At the WC level, a neutral vacancy on the Hf sublattice in HfTiN₂ (P6₃/mmc) (32-atom cell) shows a near-Fermi-level density of states (DOS, window half-width ≈ 0.4 eV) of 0.323 states/eV per atom.
At the vdW-DF2 level, S substituting for O in Ba2FeNbO6 (Fm-3m) (1 in 24) (remark: not the ground state; doubtful: it includes the strain energy of another functional's geometry) shows a substitution energy E_sub of 3.28 eV.